First-principles data

hexagonal CrGa<sub>2</sub> (space group P6/mmm) / DFT-r2SCAN / volume: 15.5 Å³ per atom
monoclinic ordered Ta<sub>0.5</sub>Nb<sub>0.5</sub>W<sub>2</sub> (space group C2/m) / PET-MAD-S 1.6 (machine-learned potential) / volume: 16.6 Å³ per atom
HfZrMo4O16 (space group C2), -1% biaxial strain in the (001) plane / DFT-PBEsol / volume: 12.6 Å³ per atom
monoclinic SnPt<sub>3</sub>Te<sub>8</sub> (space group P2/m), (010) plane strained biaxially by -1.5% / DFT-PBEsol (remark: doubtful: it relaxed to a cell whose proportions differ from the given one's by over 8%) / volume: 25.2 Å³ per atom